layered hexagonal GaN doped with 16.7 cat% La, held flat, epitaxially strained to the (0001) plane of the wurtzite phase at +1% biaxial strain, single Ga40La8N48 SQS
functional: HSE06 on r²SCAN+rVV10 geometries
remark: this method missed its lab check
calculated Eg (counting any defect levels): 2.23 eV

wurtzite-type GaN with zinc substituted on 8.33% and hafnium on 8.33% of the cation sites, (0001) film, εxx = εyy = 0%, single SQS cell (Ga40Zn4Hf4N48)
functional: HSE06 on r²SCAN+rVV10 geometries
remark: this method missed its lab check
calculated Eg (counting any defect levels): 2.91 eV

wurtzite AlN with Zn on 8.33% of the cation sites and Si on 8.33% of the cation sites, (0001) film at 0% biaxial strain, one quasi-random Al40Zn4Si4N48 cell, lowest unconstrained path found for polarization reversal in 48 formula units
functional: HSE06 on r²SCAN+rVV10 geometries
calculated Eg (at the transition state): 4.40 eV

black phosphorus [Cmce]
functional: optB88-vdW//rev-vdW-DF2
remark: on a k-mesh that can miss the band edges
calculated Eg: 0.00 eV
observed: band gap 0.34 eV (black, 298 K, thermal gap)

polar orthorhombic Hf0.5Zr0.5O2 (space group Pca2_1) with 12.5% of the cations replaced by Lu and 12.5% by Nb, no applied stress, one SQS realization with cell contents Hf12Zr12Lu4Nb4O64
functional: hybrid DFT (HSE06)
remark: not checked against measurements
calculated Eg (counting any defect levels): 4.67 eV

monoclinic (P21/c) Hf0.5Zr0.5O2 with Ga on 6.25% of the cation sites and compensating vacancies on 1.56% of the O sites, clamped to the polar phase's (001) plane at -3% biaxial strain, in its own lowest orientation, one quasi-random Hf15Zr15Ga2O63 cell
functional: DFT (PBEsol)
remark: not checked against measurements
calculated Eg (counting any defect levels): 3.63 eV

GaN in the NaCl (B1) structure containing 25% scandium on the metal sites, no applied stress, one SQS realization with cell contents Ga36Sc12N48
functional: HSE06 on r²SCAN+rVV10 geometries
remark: this method missed its lab check
calculated Eg (counting any defect levels): 2.74 eV

wurtzite GaN with Lu on 33.3% of the cation sites, (0001) film at 0% biaxial strain, one quasi-random Ga32Lu16N48 cell
functional: HSE06 on r²SCAN+rVV10 geometries
remark: this method missed its lab check
calculated Eg (counting any defect levels): 3.22 eV

layered hexagonal GaN doped with 33.3 cat% Y, held flat, epitaxially strained to the (0001) plane of the wurtzite phase at 0% biaxial strain, single Ga32Y16N48 SQS
functional: DFT (PBEsol)
remark: the same calculation in HSE06 missed its lab check
calculated Eg (counting any defect levels): 1.43 eV

(100)-oriented 180° domain boundary in polar orthorhombic ZrO2, space group Pca2_1, unflipped tetragonal pattern, half-cell-shifted polar layers, under +1.5% (a) and 0% (b) strain orthogonal to the polar axis
functional: r²SCAN+rVV10
remark: not checked against measurements
calculated Eg (of a single domain, on the supercell's k-mesh): 4.37 eV
calculated Eg (with the walls, on the supercell's k-mesh): 4.42 eV
VBM energy measured from the VBM of a single domain: -0.01 eV
change in conduction band minimum from the single-domain value: 0.04 eV

polar orthorhombic (Pca21) HfO2, coherent (nucleation-free) switching with polar-spacer role reversal, (011) film, -2% biaxial strain
functional: HSE06 on r²SCAN+rVV10 geometries
calculated Eg (at the transition state): 6.37 eV

vacancy-compensated Sc-doped Pca2₁ HfO2, Sc on 6.25% of cation sites and vacancies on 1.56% of O sites, (111) film, εxx = εyy = +2%, single SQS cell (Hf30Sc2O63)
functional: DFT (PBEsol)
remark: not checked against measurements
calculated Eg (counting any defect levels): 3.60 eV

Ti-site-substituted SrTiO3 in the perovskite structure (1 Hf per 4 f.u.), P4 film in (001) orientation, strained -1% along both in-plane directions
functional: DD-PBE0 on r²SCAN+rVV10 geometries
remark: not checked against measurements; functionals give different space groups; for one orientation of the dopants
calculated Eg: 3.68 eV

tetragonal P42/nmc Hf0.5Zr0.5O2 with In substituting 12.5% of the cation sites and charge-compensating vacancies on 3.12% of the O sites, no applied stress, one SQS realization with cell contents Hf14Zr14In4O62
functional: HSE06 on r²SCAN+rVV10 geometries
remark: not checked against measurements
calculated Eg (counting any defect levels): 4.84 eV

AlN in the NaCl (B1) structure containing 33.3% chromium on the metal sites, no applied stress, one SQS realization with cell contents Al32Cr16N48
functional: DFT (r2SCAN)
remark: the same calculation in HSE06 missed its lab check; an electronic state is unsure
calculated Eg (counting any defect levels): 0.88 eV

Be-doped monoclinic HfO2 (P21/c) with Be on 3.12% of cation sites and charge-compensating vacancies on 1.56% of O sites, Hf31BeO63 SQS supercell, one configuration, matched to the polar phase's (001) plane at -2% biaxial strain, own lowest-energy orientation
functional: DFT (r2SCAN)
remark: not checked against measurements
calculated Eg (counting any defect levels): 4.31 eV

tetragonal (P42/nmc) phase of ZrO2 with cation-site Gd on 6.25% of cation sites and anion-site F on 3.12% of anion sites, no applied stress, one SQS realization with cell contents Zr30Gd2O62F2
functional: r²SCAN+rVV10
remark: not checked against measurements; 4f levels left out
calculated Eg (counting any defect levels): 4.59 eV

monoclinic (P21/c) HfO2 with Al on 6.25% and Ti on 3.12% of cation sites and compensating vacancies on 1.56% of O sites, no applied stress, one SQS realization with cell contents Hf29Al2TiO63
functional: hybrid DFT (HSE06)
remark: not checked against measurements
calculated Eg (counting any defect levels): 5.07 eV

polar orthorhombic HfO2 (No. 29) with 3.12% of the anions replaced by N and 1.56% of the O sites vacant to balance charge, zero stress, Hf32O61N2 supercell, homogeneous switching with the polar and spacer layers exchanging roles
functional: HSE06 on r²SCAN+rVV10 geometries
remark: another path to the same state is lower
calculated Eg (at the transition state): 4.26 eV

Ce-substituted Pca2₁ ZrO2, 6.25% of cation sites, film orientation (001), -3% biaxial strain, single quasi-random Zr30Ce2O64 supercell, lowest unconstrained path located for switching 32 formula units
functional: HSE06 on r²SCAN+rVV10 geometries
calculated Eg (at the transition state): 4.09 eV

antipolar orthorhombic (Pbca) Hf0.5Zr0.5O2 with Ga on 3.12% of the cation sites, Sc on 3.12% of the cation sites and compensating vacancies on 1.56% of the O sites, stress-free, one quasi-random Hf15Zr15GaScO63 cell
functional: HSE06 on r²SCAN+rVV10 geometries
remark: not checked against measurements
calculated Eg (counting any defect levels): 5.29 eV

perovskite PbTiO3, (001) film at +3% biaxial strain, space group Pmc21
functional: HSE06 on r²SCAN+rVV10 geometries
remark: not checked against measurements; functionals give different space groups
calculated Eg: 3.38 eV

antipolar orthorhombic (Pbca) ZrO2 co-doped with 6.25 cat.% Lu and 6.25 cat.% Ta, no applied stress, one SQS realization with cell contents Zr28Lu2Ta2O64
functional: DFT (r2SCAN)
remark: not checked against measurements
calculated Eg (counting any defect levels): 4.10 eV

ScBr3 (scandium tribromide) [R-3]
functional: optB88-vdW//rev-vdW-DF2
remark: has imaginary modes; on a k-mesh that can miss the band edges
calculated Eg: 2.85 eV
observed: optical gap 3.5 eV (p to d band edge, approximate, optical absorption)